DFT results

Formula	Symmetry	Functional	Magnetic moment [μB per atom]
PbNi2GeO6	R3	r2SCAN+U	0.0